rutile TiO2 in P42/mnm, at 12 GPa by GGA-PBE -> hole effective mass mh* harmonically averaged over directions 2.403 m0; vs experiment: TiO2 (anatase, I41/amd) at ambient pressure: hole mass = 0.8 m_e (298 K)